First-principles data

1. monoclinic In₃Pd₂Sr₂ (C2/m), substitutional tin impurity at the indium site (4-fold site), 1-in-12 replacement: HISS density of states N(E) averaged over approximately EF ± 0.4 eV 0.394 states/eV per atom